Simulation summary

According to r2SCAN, O at the N position (O(N)) (site 4 of 4) in Ta3Mo3N4 [P4mm] (12.5% O-doped) has a DOS near EF (about ±0.4 eV) of 0.310 states/eV per atom.
At the LDA level, BaAl4 [I4/mmm] shows a DOS near EF (about ±0.4 eV) of 0.288 states/eV per atom.
At the r2SCAN+rVV10+SOC level, a neutral S monovacancy (V(S)) (6-fold site) in BiScSTe2 [R3m] (periodic cell with 30 atoms) shows a DOS near EF (about ±0.4 eV) of 0.303 states/eV per atom.
According to PBE, Si at the Ga position (Si(Ga)) in GaAlNAs [Pmm2] (12.5% Si-doped) has a DOS near EF (about ±0.4 eV) of 0.095 states/eV per atom.
At the PBE level, O3-NaTiO2 shows a DOS near EF (about ±0.4 eV) of 0.494 states/eV per atom.
At the LDA level, As substituting for Ge (site 1 of 5) in Si6CGe5 [P3m1] (1 in 15) shows a DOS near EF (about ±0.4 eV) of 0.112 states/eV per atom.
At the PBE+D3(BJ) level, Cu at the Pd position (Cu(Pd)) in PdS2 [Pbca] (1 in every 8 substituted) shows a DOS near EF (about ±0.4 eV) of 0.343 states/eV per atom.
At the PBE level, Zn2Al5 [C2/m] shows a DOS near EF (about ±0.4 eV) of 0.386 states/eV per atom.
At the r2SCAN level, Co at the Mn position (Co(Mn)) in Hf2Mn [Fd-3m] (1 in every 8 substituted) shows a DOS near EF (about ±0.4 eV) of 0.796 states/eV per atom.
At the WC level, N at the C position (N(C)) in Si4GeC3 [P-43m] (16.7% N-doped) shows a DOS near EF (about ±0.4 eV) of 0.075 states/eV per atom.
At the revPBE level, a two-dimensional (2D) nanosheet of CrMoAs2I2 (remark: doubtful: the cells may differ in a second way, such as a distortion that only some of them made, so their differences needn't come from the stated change) shows a DOS near EF (about ±0.4 eV) of 0.437 states/eV per atom, a spin polarization around the Fermi energy of 2.46 % and a maximum local spin moment of 2.525 μ_B.
At the TPSS level, MgCu2-type ZrW2 shows a DOS near EF (about ±0.4 eV) of 0.487 states/eV per atom.
According to PBEsol, a neutral lattice vacancy (V(Cu)) in Cu [I4/mmm] (27-atom supercell at -0.8% (001) epitaxial strain) (remark: doubtful) has a DOS near EF (about ±0.4 eV) of 0.307 states/eV per atom.
At the LDA level, Te at the Sb position (Te(Sb)) (next to 3 Ga and 1 In) in InGa2PSb2 [P3m1] (1 in every 8 substituted) shows a DOS near EF (about ±0.4 eV) of 0.144 states/eV per atom.
At the LDA (VWN) level, RuRh [P4/mmm] shows a DOS near EF (about ±0.4 eV) of 1.079 states/eV per atom.
According to PW91, Br at the S position (Br(S)) in CuS2 [Pa-3] (1 in every 16 substituted) has a DOS near EF (about ±0.4 eV) of 0.477 states/eV per atom.